Task: estimate the PBEsol result for SrCaCd₄Sb₄ (space group P3̄m1) (-0.5% (0001) biaxial strain).
Answer: length of lattice vector a 4.650 Å, cell parameter along the c axis 15.29 Å, crystallographic density Dx 6.175 g/cm3, mean NN distance 2.938 Å, minimum distance from Ca to its nearest neighbors 3.210 Å and maximum first-shell bond length around calcium 3.210 Å

Task: estimate the PBE result for SrCuOF (space group P4/nmm).
Answer: cell volume per atom 14.0 A^3/atom

Task: estimate the PET-OMAD-S+D3(BJ) (machine-learned potential) result for YGaAl4N6 (space group Cm).
Answer: cell volume per atom 11.5 A^3/atom

Task: estimate the PBE+D3(BJ) result for La₂Cl₃I₃ (space group Amm2) (remark: doubtful).
Answer: me* 1.61 m0

Task: estimate the rev-vdW-DF2 result for ZrSn2S6 (space group P-3m1).
Answer: me* 0.60 m0

Task: estimate the HSEsol result for InGa₂ScN₄ (space group P3m1).
Answer: calculated smallest valence-to-conduction band gap at the same k-point 2.213 eV

Task: estimate the HSE03 result for a 2D sheet of WSSe.
Answer: calculated energy band gap 2.06 eV

Task: estimate the HSE06+D3(BJ) result for S (space group P3₁21).
Answer: calculated smallest valence-to-conduction band gap at the same k-point 3.180 eV

Q: What does HSE06@PBE give for Mg2SSe (space group P3m1)?
A: The calculated energy band gap is 3.68 eV.

Q: What does r²SCAN+rVV10 give for InGaS₂ (space group R3m)?
A: The lowest zone-center optical phonon frequency (negative if imaginary) is 60.95 1/cm.

Q: What does PBEsol give for K2InGaSe4 (space group I-42m)?
A: The elastic-constant Debye temperature TD is 199.4 K.

Q: What does optB88-vdW give for W₂Se₃Te (space group P3m1) (+1% (0001) biaxial strain, out-of-plane dimension fixed)?
A: The me* is 0.48 m0.